DFT results

At the PBEsol level, Mn2NiO3 in P-3m1, No. 164 (-1.6% strain applied along the [0001] axis) shows an a of 3.085 Å, a unit-cell parameter c of 7.003 Å, a crystal density of 6.229 g/cc, an avg. NN distance rNN of 2.102 Å, a shortest O–X distance (X in the first shell) of 2.074 Å and a longest O–X distance (X = first-shell neighbor) of 2.187 Å.